- amorphous Ga-Zn-O with Ga:Zn = 2:1, Zn atom (neighbours O at 1.91, 1.94, 1.98 and 2.02 Å; nearest metal Zn at 2.94 Å; 4.19 Å from the defect) at an O vacancy (charge +1; the missing O was bonded to 2 Ga and 2 Zn; nearest metals Zn at 1.8 Å, Zn at 1.8 Å, Ga at 2.1 Å, Ga at 2.4 Å and Ga at 3.5 Å): r²SCAN (remark: not checked against measurements; a learned potential made the glass; the isotropic part lacks core polarization; this form is never the stable one in HSE06) isotropic ⁶⁷Zn hyperfine coupling 27.3 MHz, principal ⁶⁷Zn hyperfine value (smallest in size) 26.3 MHz, principal ⁶⁷Zn hyperfine value (middle in size) 26.7 MHz, principal ⁶⁷Zn hyperfine value (largest in size) 29.0 MHz
- amorphous In-Zn oxide (In:Zn = 1:5), Zn atom (neighbours O at 1.94, 2.01, 2.08 and 2.10 Å; nearest metal Zn at 2.89 Å; 5.36 Å from the defect) at an O vacancy holding one H (charge 0; as H on metal; the missing O was bonded to 3 In; nearest metals In at 2.1 Å, In at 2.2 Å, In at 2.8 Å, In at 3.5 Å and Zn at 3.6 Å): r²SCAN (remark: not checked against measurements; a learned potential made the glass; it may ionize in a larger cell; the isotropic part lacks core polarization; this form is never the stable one in HSE06) isotropic ⁶⁷Zn hyperfine coupling 13.5 MHz, principal ⁶⁷Zn hyperfine value (smallest in size) 12.7 MHz, principal ⁶⁷Zn hyperfine value (middle in size) 13.4 MHz, principal ⁶⁷Zn hyperfine value (largest in size) 14.5 MHz